crystal, symmetry, case, method, number of unpaired electrons in the 0 charge state, number of unpaired electrons in the -1 charge state
rhombohedral F6NiSr, No. 166, substitutional Li impurity at the Sr site (LiSr), r²SCAN with HSE06 band edges, 1, 0.00